Computed values

Fe4O(PO4)2 (P2_1/c, no. 14) by HSE06 -> theoretical least direct gap 3.18 eV
C4H6N2O7SSr (P-1, no. 2) by HSE06 -> theoretical band gap 4.42 eV
AgMn(IO3)3 (P-1, no. 2) by r²SCAN+rVV10 -> electron mass within layers 1.6 m_e, electron density of states mass 3.4 m_e, effective density of conduction states at 300 K 1.6e+20 per cm³, distance to the next conduction band of its spin 0.02 eV, hole mass 31 m_e, hole mass within layers 25 m_e
Ca2BiCrO6 (P21/m) by HSE06 -> theoretical band gap 1.87 eV
La2Au (C2/m, no. 12) by r2SCAN -> states at Fermi level with spin-orbit coupling 0.86 per eV per atom
Sr2CaAlGe2 (Ibam) by r2SCAN -> magnetisation 0.053 T, spin polarisation at Fermi level 28 %
C2H6N8O3Pb (P21/c) by r²SCAN+rVV10 shifted to the HSE06 gap -> refractive index at long wavelengths 1.78, electronic permittivity 3.18, refractive index at 589 nm 1.82, birefringence at long wavelengths 0.326, birefringence at 589 nm 0.352, Abbe number 33
Co2Ni3Rh2 (C2/m, no. 12) by r2SCAN -> resistivity times mean free path along worst axis 10.4 ×10⁻¹⁶ Ω m², spin polarisation of current 24 %
Y2FeGa (P4/mmm, no. 123) by r2SCAN -> wavelength (dip in reflectance) 740 nm, reflectance (dip in reflectance) 45 %
Hf3TiSb2P2 (P3m1), 121Sb Mössbauer spectrum by r2SCAN -> mean isomer shift against InSb 1.41 mm/s
Ag3GaAl2 (Pmmn, no. 59) by r2SCAN -> quadrupole coupling size (Al) 4.43 MHz, highest NQR line (Al) 1.30 MHz
Nb3W4Mo (P4/mmm, no. 123) by r2SCAN (remark: metallic, and in good metals electrons carry most of the heat) -> electronic thermal conductivity by Wiedemann Franz at 300 K 160 W/(m K), bulk over shear modulus 2.59, longitudinal sound speed 5.29 km/s, transverse sound speed 2.67 km/s, mean sound speed 3.00 km/s, Debye temperature 350 K, minimum lattice thermal conductivity 0.91 W/(m K)
CaMg2Ga6 (Immm, no. 71) by r2SCAN -> permittivity at 633 nm (ε1) 5.1, permittivity at 633 nm (ε2) 40
YZrZn4 (Pmmm, no. 47) by r2SCAN -> elastic constant (C44) 70.7 GPa, elastic constant (C55) 58.7 GPa, elastic constant (C66) 59.6 GPa
VOs (Pm-3m, no. 221) by r²SCAN + SOC -> orbital moments (spins along a, V) 0.019 μB, orbital moments (spins along a, Os) 0.029 μB
low-temperature monoclinic barium bismuth oxide (P2_1/c, no. 14) by r2SCAN -> electron effective mass 0.26 m_e